calcium nickel oxide Ca2Ni3O8 (space group R-3m) by a learned potential, on slabs that it relaxed and DFT didn't => mean surface energy of the equilibrium shape, from slabs that a learned potential relaxed and DFT didn't 1.37 J/m², share of the equilibrium shape on its main form of face, from slabs that a learned potential relaxed and DFT didn't 25 %, flatness of the equilibrium shape, from slabs that a learned potential relaxed and DFT didn't 1.11, elongation of the equilibrium shape, from slabs that a learned potential relaxed and DFT didn't 1, sphericity of the equilibrium shape, from slabs that a learned potential relaxed and DFT didn't 0.96
K6Pd3Br4Cl8 (space group Amm2) by G₀W₀@r2SCAN (with r2SCAN's spin-orbit coupling added) => theoretical least direct gap by G0W0 with spin-orbit coupling 3.73 eV, theoretical excess of the least direct gap over the band gap by G0W0 with spin-orbit coupling 0.00 eV
Ti-Cu-Bi compound TiCuBi (space group P4/nmm) by r2SCAN => volume 19.3 Å³/atom
strontium scandium zirconium nitride SrScZr2N4 (space group R-3m) by r2SCAN => energy of formation -1.83 eV/atom
CaNi4Ge2 (space group I4/mcm) by r2SCAN => energy of formation -0.39 eV/atom
sodium aluminum phosphide NaAlP2 (space group P212121) by the study of doping limits (r2SCAN, against HSE06's band edges) => p-type doping limit above the valence-band top 0.65 eV
lithium tin vanadium oxide Li2SnV2O6 (space group Pnma) by r2SCAN+U => density 4.92 g/cm³, energy above competing phases 27 meV/atom
ordered CoGa0.25Al0.75 (space group Im-3m) by r2SCAN => largest atomic moment 0.65 μB, magnetisation 0.00 T, size of the spin polarisation at Fermi level 0.00 %, lead of parallel spins over the best other order -8 meV per magnetic atom
(1 3 0)-oriented Zr4CAs surface (space group Cmc21) by r2SCAN => work function 3.61 eV
ordered BeSe0.5S0.5 (space group I-42d) by HSE06 => net moment 0.00 μB/atom
Ta2TcB2 (space group Pmmn) by r2SCAN => energy of formation -0.75 eV/atom
Dy15Mg2I16Cl31 (space group P1) by HSE06 (remark: 4f levels left out) => theoretical band gap with spin-orbit coupling 2.61 eV
CsSc24As20Te8 (space group P3m1) by r2SCAN => energy of formation -1.50 eV/atom
Co2O(PO4) (space group I41/amd) by r2SCAN => net moment 0.00 μB/atom
K6PdPt(HSO3)2(SO3)2Cl4 (space group P1) by r2SCAN => energy of formation -1.61 eV/atom
Ti3B8O6N8 (space group P-3) by r2SCANh => net moment 0.00 μB/atom